* GeSi2N4 (space group Pm, No. 6), ε_[001] = +1.6%, uniaxial: GFN1-xTB (tight binding) mean atomic volume 12 Å^3/atom